Calculated properties

formula; system; theory; remark; result
amorphous HfO2 with 6.7 OH per 100 Å² of surface; "reaction O-H* + ZrCl4 → O-ZrCl3* + HCl at a full inhibitor layer of aniline (bound by aniline + OH* → C6H6N* + H2O; 4.2 per nm²), less one molecule per cell,, 1.19 nm² supercell, gas pressure 10 Pa"; transition-state theory on rev-vdW-DF2//r2SCAN+rVV10; "not checked against measurements; one patch of a glass that a learned potential made; with estimated vibrations"; "log10 of net reaction events per site per second at 150 °C, disregarding competing reactions -0.2; log10 of net reaction events per site per second at 250 °C, disregarding competing reactions 0.8; log10 of net reaction events per site per second at 350 °C, disregarding competing reactions 0.5"
TiN(100) (clean surface); "tricarbonyl(cycloheptatriene)molybdenum adsorbed on a full inhibitor layer of trimethoxy(propyl)silane (bound by Si(nPr)(OMe)3 → SiC5H13O2* + CH3O*; 1.7 per nm²), 1.78 nm² supercell, gas pressure 10 Pa"; transition-state theory on rev-vdW-DF2//r2SCAN+rVV10; "not checked against measurements; with estimated vibrations"; log10(θ) at adsorption-desorption equilibrium for the intact molecule, 250 °C, reactions ignored -10.0
clean Cu(110) surface; "reaction [C4H9S]* + MoO2Cl2 → Cl* + [C4H9S]MoO2Cl at a full inhibitor layer of butanethiol (bound by BuSH → C4H9S* + ½ H2; 5.6 per nm²), cell footprint 1.08 nm²"; rev-vdW-DF2//r2SCAN+rVV10; "not checked against measurements; a lower path may exist; the top may be a constrained point on the way into the layer"; transition-state energy relative to the separated reactants 2.27 eV
(2×2)-O/Ru(0001) with 1/4 ML of O at hcp sites; "reaction MoCl5 → MoCl4* + Cl* at a full inhibitor layer of aniline (bound by aniline → C6H6N* + ½ H2; 4.0 per nm²), less one molecule per cell,, cell footprint 1.76 nm²"; optB88-vdW//r2SCAN+rVV10; not checked against measurements; "transition-state energy relative to the separated reactants -2.40 eV; activation barrier relative to the adsorbed state 0.68 eV; ΔE‡ shift of the TS level by the inhibitor (inhibited − uninhibited, best site on each) 1.09 eV; reaction energy with the products still adsorbed, referenced to the separated reactants -2.42 eV"
amorphous SiO2 with 4.1 OH per nm²; "reaction O-H* + Ru(acac)3 → O-Ru(acac)2* + Hacac (Ru(acac)3 = tris(acetylacetonato)ruthenium) at a full inhibitor layer of bis(dimethylamino)dimethylsilane (bound by SiMe2(NMe2)2 + H* → SiC4H12N* + C2H7N; 2.1 per nm²), less one molecule per cell,, 1.45 nm² cell, gas at 10 Pa"; transition-state theory on HSE06-D3(BJ)//r2SCAN+rVV10; "not checked against measurements; one patch of a glass that a learned potential made; the reference layer relaxed to a lower form; the slab has a lower form; with estimated vibrations"; log10 k in s⁻¹ for the product desorption step at 250 °C 9.4
clean W(110) surface; "reaction HfCl4 → HfCl3* + Cl* at a full inhibitor layer of butylsilane (bound by SiH3(nBu) → SiC4H11* + ½ H2; 4.7 per nm²), cell footprint 1.48 nm²"; optB88-vdW//r2SCAN+rVV10; "not checked against measurements; from a constrained structure, not a true saddle; other bonds change too; the top may be a constrained point on the way into the layer"; "transition-state energy relative to the separated reactants 1.04 eV; ΔE‡ shift of the TS level by the inhibitor (inhibited − uninhibited, best site on each) 3.48 eV"
clean Mo(110) surface; "reaction Mo(CO)6 → Mo(CO)5* + CO* at a full inhibitor layer of N,N-dimethylaniline (bound by PhNMe2 → C8H10N* + ½ H2; 2.0 per nm²), cell footprint 1.54 nm²"; r2SCAN+rVV10; "not checked against measurements; other bonds change too"; reaction energy with the products still adsorbed, referenced to the separated reactants -2.28 eV
wurtzite CoO(0001) with 5.7 bridging OH per nm² (a model of native cobalt oxide); "reaction C3H9OSi* + H2O → C3H10OSi + OH* at a full inhibitor layer of (dimethylamino)trimethylsilane (bound by SiMe3(NMe2) + H* → SiC3H9* + C2H7N; 2.8 per nm²), cell footprint 1.40 nm²"; HSE06-D3(BJ)//r2SCAN+rVV10; "r2SCAN+rVV10 missed its lab check on layers' densities and losses; a higher saddle may lie on the way; includes a rearrangement of the surface; the saddle may be that of another motion; the top comes before the co-reactant splits"; activation barrier relative to the adsorbed state 0.81 eV